VNi (P4/mmm, No. 123)
functional: PBEsol+DMFT
long-time d-shell moment in the paramagnet (maximum over sites): 0.243 Bohr magnetons
largest instantaneous d-shell magnetic moment: 1.908 Bohr magnetons
QP mass enhancement: 1.395

SrMg2Hf2O7 (I4/mmm)
functional: AK13
remark: doubtful
average electron effective mass: 0.62 mₑ